We ran ωB97M-V//ωB97X-D3(BJ) on gaseous TeO2(OH) (name: hydroxodioxotellurium) and found that its O 2p contribution to the hole orbital after ionisation without geometry relaxation is 89 %, its Te 5s contribution to the hole orbital after ionisation without geometry relaxation is 4 % and its r_rms of the orbital vacated on vertical ionisation is 1.4 Å.
When gaseous SeO3 (name: selenium trioxide) is calculated with ωB97M-V//ωB97X-D3(BJ), the O 2p contribution to the hole orbital after ionisation without geometry relaxation is 99 % and the r_rms of the orbital vacated on vertical ionisation is 1.5 Å.
We ran ωB97M-V//ωB97X-D3(BJ) on gaseous CoO2 (name: cobalt dioxide) (remark: a ground state's spin is unsure; spin-contaminated) and found that its O 2p contribution to the hole orbital after ionisation without geometry relaxation is 88 %, its Co 3d contribution to the hole orbital after ionisation without geometry relaxation is 11 % and its r_rms of the orbital vacated on vertical ionisation is 1.1 Å.
We ran ωB97M-V//ωB97X-D3(BJ) on gaseous ZnH(OiPr) (name: hydrido(isopropoxo)zinc) and found that its O 2p contribution to the hole orbital after ionisation without geometry relaxation is 74 %, its C 2p contribution to the hole orbital after ionisation without geometry relaxation is 17 % and its r_rms of the orbital vacated on vertical ionisation is 1.4 Å.
We ran ωB97M-V//ωB97X-D3(BJ) on gaseous TMCTS (name: 2,4,6,8-tetramethylcyclotetrasiloxane) and found that its O 2p contribution to the hole orbital after ionisation without geometry relaxation is 34 %, its C 2p contribution to the hole orbital after ionisation without geometry relaxation is 29 %, its H 1s contribution to the hole orbital after ionisation without geometry relaxation is 25 %, its Si 3p contribution to the hole orbital after ionisation without geometry relaxation is 6 % and its r_rms of the orbital vacated on vertical ionisation is 2.7 Å.
When gaseous Hf(OtBu)4 (name: tetrakis(tert-butoxo)hafnium) is calculated with ωB97M-V//ωB97X-D3(BJ), the O 2p contribution to the hole orbital after ionisation without geometry relaxation is 73 %, the C 2p contribution to the hole orbital after ionisation without geometry relaxation is 19 % and the r_rms of the orbital vacated on vertical ionisation is 2.5 Å.
When gaseous PdO (name: palladium monoxide) is calculated with ωB97M-V//ωB97X-D3(BJ), the O 2p contribution to the hole orbital after ionisation without geometry relaxation is 76 %, the Pd 4d contribution to the hole orbital after ionisation without geometry relaxation is 22 % and the r_rms of the orbital vacated on vertical ionisation is 1.3 Å.
We ran ωB97M-V//ωB97X-D3(BJ) on gaseous Si(OH)3(OEt) (name: ethoxytrihydroxysilane) and found that its O 2p contribution to the hole orbital after ionisation without geometry relaxation is 71 %, its C 2p contribution to the hole orbital after ionisation without geometry relaxation is 18 %, its H 1s contribution to the hole orbital after ionisation without geometry relaxation is 7 % and its r_rms of the orbital vacated on vertical ionisation is 1.6 Å.
When gaseous POF2 (name: difluorooxophosphorus) is calculated with ωB97M-V//ωB97X-D3(BJ), the O 2p contribution to the hole orbital after ionisation without geometry relaxation is 28 %, the P 3s contribution to the hole orbital after ionisation without geometry relaxation is 27 %, the P 3p contribution to the hole orbital after ionisation without geometry relaxation is 22 %, the F 2p contribution to the hole orbital after ionisation without geometry relaxation is 16 %, the hole-orbital weight outside the occupied free-atom shells (vertical ionization) is 7 % and the r_rms of the orbital vacated on vertical ionisation is 1.5 Å.
When gaseous Hf(OMe)4(PH3) (name: tetramethoxo(phosphine)hafnium) is calculated with ωB97M-V//ωB97X-D3(BJ), the O 2p contribution to the hole orbital after ionisation without geometry relaxation is 60 %, the P 3p contribution to the hole orbital after ionisation without geometry relaxation is 18 %, the H 1s contribution to the hole orbital after ionisation without geometry relaxation is 12 %, the P 3s contribution to the hole orbital after ionisation without geometry relaxation is 5 % and the r_rms of the orbital vacated on vertical ionisation is 2.5 Å.
We ran ωB97M-V//ωB97X-D3(BJ) on gaseous Pb(OH)2 (name: dihydroxolead) and found that its O 2p contribution to the hole orbital after ionisation without geometry relaxation is 60 %, its Pb 6s contribution to the hole orbital after ionisation without geometry relaxation is 19 %, its Pb 6p contribution to the hole orbital after ionisation without geometry relaxation is 16 % and its r_rms of the orbital vacated on vertical ionisation is 1.9 Å.
When gaseous OSiMe3 (name: trimethylsiloxyl radical) is calculated with ωB97M-V//ωB97X-D3(BJ), the O 2p contribution to the hole orbital after ionisation without geometry relaxation is 76 %, the C 2p contribution to the hole orbital after ionisation without geometry relaxation is 18 % and the r_rms of the orbital vacated on vertical ionisation is 1.5 Å.
We ran ωB97M-V//ωB97X-D3(BJ) on gaseous In(OMe) (name: methoxoindium) and found that its O 2p contribution to the hole orbital after ionisation without geometry relaxation is 54 %, its In 5s contribution to the hole orbital after ionisation without geometry relaxation is 23 %, its H 1s contribution to the hole orbital after ionisation without geometry relaxation is 9 %, its In 5p contribution to the hole orbital after ionisation without geometry relaxation is 8 % and its r_rms of the orbital vacated on vertical ionisation is 1.9 Å.
We ran ωB97M-V//ωB97X-D3(BJ) on gaseous GeF(OH)3 (name: fluorotrihydroxygermane) and found that its O 2p contribution to the hole orbital after ionisation without geometry relaxation is 97 % and its r_rms of the orbital vacated on vertical ionisation is 1.8 Å.
When gaseous BO2 (name: boron dioxide) is calculated with ωB97M-V//ωB97X-D3(BJ), the O 2p contribution to the hole orbital after ionisation without geometry relaxation is 94 %, the B 2p contribution to the hole orbital after ionisation without geometry relaxation is 5 % and the r_rms of the orbital vacated on vertical ionisation is 1.4 Å.
We ran ωB97M-V//ωB97X-D3(BJ) on gaseous GaO (name: gallium monoxide) and found that its O 2p contribution to the hole orbital after ionisation without geometry relaxation is 89 %, its Ga 4p contribution to the hole orbital after ionisation without geometry relaxation is 9 % and its r_rms of the orbital vacated on vertical ionisation is 1.0 Å.